Calculated properties

WTi3O8 [P2/m], +1.5% shear strain between [010] and [001]; GGA-PBEsol; strain-induced change in total energy: 0.823 meV/atom; τ: 1.651 GPa
HfTi₂SiO₈ [#12], ε_biax = +2% in the (001) plane, all other strains zero; MACE-MPA-0 (machine-learned potential); strain-induced change in total energy: 13.25 meV/atom; half-trace of the in-plane stress tensor (compression negative): 9.854 GPa
ZnGeO₃ ilmenite, -0.5% (101̄0) biaxial strain; GGA-PBE; strain-induced change in total energy: 0.538 meV/atom; half-trace of the in-plane stress tensor (compression negative): -1.437 GPa
ordered Sn₀.₃₁₂₅Ge₀.₄₃₇₅Si₀.₂₅ [#156], applied [11̄00]–[112̄0] shear of +1.5%; GFN1-xTB (tight binding); strain-induced change in total energy: 0.174 meV/atom; τ: 0.266 GPa
CoNi₂Cu [#10], -1.6% [010] uniaxial strain; MACE-MPA-0 (machine-learned potential); strain-induced change in total energy: 2.408 meV/atom; uniaxial stress (tension positive): -4.439 GPa
ordered In₀.₅Al₀.₅Sb [#31], -0.75% (100) biaxial strain; SevenNet-l3i5 (machine-learned potential); strain-induced change in total energy: 0.753 meV/atom; half-trace of the in-plane stress tensor (compression negative): -0.484 GPa
ordered Ga₀.₅Al₀.₅P [#156], +2.4% (112̄0) biaxial strain; GFN1-xTB (tight binding); strain-induced change in total energy: 10.94 meV/atom; half-trace of the in-plane stress tensor (compression negative): 3.249 GPa
GeSi₅ [#156], +2% (0001) biaxial strain; Tersoff (force field); strain-induced change in total energy: 10.40 meV/atom; half-trace of the in-plane stress tensor (compression negative): 3.964 GPa
ordered Hf₀.₂₅Ti₀.₇₅Si [#31], -1% (001) biaxial strain; PW91; strain-induced change in total energy: 3.164 meV/atom; half-trace of the in-plane stress tensor (compression negative): -3.251 GPa
ordered SnS₀.₃₇₅Se₀.₃₇₅Te₀.₂₅ [#6], -3% [100] uniaxial strain; optB88-vdW; strain-induced change in total energy: 1.478 meV/atom; uniaxial stress (tension positive): -0.527 GPa
LaPd2Sb2 [P4/nmm], +1% biaxial strain in the (100) plane, other dimensions held; MACE-MPA-0 (machine-learned potential); strain-induced change in total energy: 2.774 meV/atom; half-trace of the in-plane stress tensor (compression negative): 1.852 GPa
Ba₂SrTi₃O₉ [#156], -2% [11̄00] uniaxial strain; MACE-MPA-0+D3(BJ) (machine-learned potential); strain-induced change in total energy: 3.757 meV/atom; uniaxial stress (tension positive): -5.030 GPa
beta-NiAl, +3.6% [001] uniaxial strain; r²SCAN (remark: doubtful); strain-induced change in total energy: 6.733 meV/atom
TaWN₂ [#187], -0.75% (101̄0) biaxial strain; PET-MAD-S 1.6 (machine-learned potential); strain-induced change in total energy: 2.234 meV/atom; half-trace of the in-plane stress tensor (compression negative): -4.525 GPa
In4NPAs2 [Pm], +2.4% uniaxial strain along [010], other dimensions held; PET-OMAD-S (machine-learned potential); strain-induced change in total energy: 4.564 meV/atom; uniaxial stress (tension positive): 2.451 GPa
wurtzite GaP [#186], +1.5% (0001) biaxial strain; GFN1-xTB (tight binding); strain-induced change in total energy: 4.767 meV/atom; half-trace of the in-plane stress tensor (compression negative): 2.188 GPa
RbTlBi₂O₄ [#5], +1% [100] uniaxial strain; MACE-MPA-0 (machine-learned potential); strain-induced change in total energy: 0.695 meV/atom; uniaxial stress (tension positive): 0.208 GPa
BiSb3Se6 [R3m], +0.75% shear strain between [1-100] and [0001]; r²SCAN+D3(BJ); strain-induced change in total energy: 0.096 meV/atom; τ: 0.151 GPa
ScTaPd6 [P4/mmm], -1.5% uniaxial strain along [110]; PET-OMat-S (machine-learned potential); strain-induced change in total energy: 2.555 meV/atom; uniaxial stress (tension positive): -3.633 GPa
ordered Si₀.₅Ge₀.₂₅Sn₀.₂₅ [#160], -1% [112̄0] uniaxial strain; CHGNet 0.3.0 (machine-learned potential) (remark: doubtful: it relaxed to a cell whose proportions differ from the given one's by over 8%); strain-induced change in total energy: 0.179 meV/atom; uniaxial stress (tension positive): -0.226 GPa
ScTaO4 [Cmc21], -1.2% uniaxial strain along [100]; MACE-MPA-0+D3(BJ) (machine-learned potential); strain-induced change in total energy: 0.867 meV/atom; uniaxial stress (tension positive): -1.749 GPa
monoclinic ZrMo₂O₈ [#15], -1.5% (010) biaxial strain; vdW-DF-cx; strain-induced change in total energy: 3.268 meV/atom; half-trace of the in-plane stress tensor (compression negative): -2.630 GPa
β-GaN, +2.4% (001) biaxial strain; LDA; strain-induced change in total energy: 9.900 meV/atom; half-trace of the in-plane stress tensor (compression negative): 5.735 GPa
BN [#216], ε_biax = +3% in the (111) plane, all other strains zero; GGA-PBE; strain-induced change in total energy: 31.85 meV/atom; half-trace of the in-plane stress tensor (compression negative): 27.04 GPa
RbPb2I5 [I4/mcm], +0.75% biaxial strain in the (110) plane; PET-MAD-S 1.6 (machine-learned potential); strain-induced change in total energy: 0.420 meV/atom; half-trace of the in-plane stress tensor (compression negative): 0.217 GPa
MoSnSi [#153], -2% (0001) biaxial strain; r²SCAN+D3(BJ); strain-induced change in total energy: 14.20 meV/atom; half-trace of the in-plane stress tensor (compression negative): -7.380 GPa
Co3ZnSi5 [P3m1], +3.6% biaxial strain in the (0001) plane, other dimensions held; GFN1-xTB (tight binding); strain-induced change in total energy: 32.61 meV/atom; half-trace of the in-plane stress tensor (compression negative): 9.165 GPa
cubic perovskite CsCdF₃ [#221], +1% [110] uniaxial strain; PET-MAD-S 1.6+D3(BJ) (machine-learned potential); strain-induced change in total energy: 0.341 meV/atom; uniaxial stress (tension positive): 0.640 GPa
MoRe6Co [P-6m2], +3% biaxial strain in the (11-20) plane, other dimensions held; GGA-PBEsol; strain-induced change in total energy: 60.28 meV/atom; half-trace of the in-plane stress tensor (compression negative): 21.17 GPa
HgZn₂O₃ [#146], +3.6% (0001) biaxial strain; GGA-PBEsol; strain-induced change in total energy: 13.55 meV/atom; half-trace of the in-plane stress tensor (compression negative): 4.508 GPa
In₃Al₃AsSb₅ [#25], ε_biax = +2% in the (001) plane, all other strains zero; GGA-PBEsol; strain-induced change in total energy: 8.286 meV/atom; half-trace of the in-plane stress tensor (compression negative): 2.068 GPa
MnCoNi₂ [#47], -1% [001] uniaxial strain; CHGNet 0.3.0 (machine-learned potential); strain-induced change in total energy: 0.511 meV/atom; uniaxial stress (tension positive): -1.317 GPa